Simulation summary

Mg5TiIr6 (Immm, no. 71)
functional: PET-OMAD-S (machine-learned potential)
shear modulus (Hill average): 82.32 GPa
Young's modulus (Hill average): 211.5 GPa
Poisson's ratio (Hill average): 0.285
longitudinal speed of sound in a polycrystal: 4.663 km/s
transverse speed of sound in a polycrystal: 2.558 km/s
elastic Debye temperature: 347.8 K